Computed values

Formula & Symmetry & System & Method & Remark & Result \\
\hline
amorphous SiO2 surface with 4.1 OH groups per nm² & - & gain peak (mostly the O-H stretch of hydrogen-bonded OH bonded to Si; the lower in wavenumber of 2 such) in the infrared difference spectrum (after less before, reacting groups only, field normal to the surface, 20 cm-1 line width) of the step O-H* + O-Hf(C5H5)(NMe2)2* → (O)2Hf(C5H5)(NMe2)* + HNMe2 (earlier: HfCp(NMe2)3 binds at O-H and loses NMe2 as HNMe2), 1.5 nm² supercell & r²SCAN+rVV10 & such values missed their lab check in r2SCAN+rVV10; one small patch, and a learned potential made the glass; the product may have lower forms & ν̃_harm 3171 cm-1 \\
bare Ru(0001) & - & band of the skeletal bend at CH bonded to two C and N (mixed with the rock of CH3 bonded to C; Ru-N stretch of N bonded to two C and Ru; the highest in wavenumber of 3 such; one mode per cell) at the reacting site after the step SiH3(NiPr2) → SiH3* + NiPr2*, 1.0 nm² cell & rev-vdW-DF2 & such values missed their lab check in r2SCAN+rVV10; the product may have lower forms & ν̃_harm 417 cm-1 \\
β-Si3N4(0001) with 6.0 NH2/nm² and 6.0 NH/nm² & - & loss peak (mostly the scissor of NH2 bonded to Si) in the infrared difference spectrum (after less before, reacting groups only, field normal to the surface, 20 cm-1 line width) of the step N-HfCl3* + NH3 → N-HfCl2(NH2)* + HCl (earlier: HfCl4 binds at N-H and loses Cl as HCl), 1.5 nm² supercell & r²SCAN+rVV10 & such values missed their lab check in r2SCAN+rVV10; the product may have lower forms & ν̃_harm 1554 cm-1 \\
cubic yttrium oxide & - & H–Hf defect pair (H_i–Hf_Y), charge 0, C1 symmetry, local vibrational mode: the 3rd highest of 3 & HSE06 at r²SCAN's lattice & - & ν_harm 942 cm-1 \\
diamond-cubic Ge & Fd-3m & Si on Ge's site next to interstitial O, at the measured lattice, charge 0, Cs symmetry, local vibrational mode: the highest of 4, shared by the defect's O and Si & HSE06 hybrid DFT & - & harmonic mode frequency ω (64-site supercell, Brillouin zone sampled at one point) 1042 cm-1 \\
H-passivated Si0.5Ge0.5(100)-2×1 surface with one H atom per dimer atom & - & band of the twist of CH2 bonded to C and N (3 modes per cell) at the reacting site after the step Si-H* + Hf(NEtMe)4 → Si-Hf(NEtMe)3* + HNEtMe, 1.2 nm² supercell & DFT (PBEsol) & one random arrangement of the alloy; the product may have lower forms & intensity-weighted mean harmonic frequency 1277 cm-1 \\
amorphous InGaZnO4 surface with 6.9 OH groups per nm² & - & band of the O-H stretch of hydrogen-bonded OH bonded to Ga and In (one mode per cell) at the reacting site before the step O-H* + MoO2Cl2 → O-MoO2Cl* + HCl, 1.2 nm² supercell & DFT (PBEsol) & such values missed their lab check in r2SCAN+rVV10; one small patch, and a learned potential made the glass & ν̃_harm 3112 cm-1 \\
Mo(110)-(2×1)-O with O in threefold hollows at half-monolayer coverage & - & band of the umbrella of CH3 bonded to Si (3 modes per cell) at the reacting site after the step SiMe3(NMe2) → SiMe3* + NMe2*, 1.1 nm² supercell & rev-vdW-DF2 & such values missed their lab check in r2SCAN+rVV10; the product may have lower forms & intensity-weighted mean harmonic frequency 1242 cm-1 \\
otherwise H-terminated Si(110) & - & band of the Si-H stretch of SiH bonded to three Si (the lower in wavenumber of 2 such; one mode per cell) at the reacting site after the step GaCl3(g) → GaCl2* + Cl* (at two bonded surface atoms (bare Si and bare Si)), 1.3 nm² supercell & r²SCAN+rVV10 & the product may have lower forms & ν̃_harm 2123 cm-1; anharmonic frequency (Morse estimate) 2042 cm-1; harmonic frequency with H replaced by D 1526 cm-1 \\
zinc blende indium phosphide & - & H–S defect pair (H_i–S_P), charge 0, C3v symmetry, further mode above the host's phonon bands: the 2nd highest of 3, largest on a P with 4 In and 1 H as neighbours & r2SCAN meta-GGA & the structure may be metastable in r2SCAN & ν_harm 354 cm-1 \\
clean GaN(10-10) slab & - & band of the antisymmetric deformation of CH3 bonded to N (mixed with the umbrella of CH3 bonded to N; 17 modes per cell) at the reacting site after the step Hf(NMe2)4 → Hf(NMe2)3* + NMe2*, 1.0 nm² supercell & DFT (PBEsol) & the product may have lower forms & intensity-weighted mean harmonic frequency 1406 cm-1 \\
hydroxylated monoclinic HfO2(-111), with 2.3 terminal OH and 2.3 bridging OH per nm² & - & band of the torsion of OH bonded to Hf (mixed with the motion of the slab's own bonds; one mode per cell) at the reacting site before the step O-H* + MoOCl4 → O-MoOCl3* + HCl, 1.3 nm² cell & r²SCAN+rVV10 & such values missed their lab check in r2SCAN+rVV10; other bonds also changed, which the equation doesn't show; less sure, as it couples to atoms that were held & ν̃_harm 552 cm-1 \\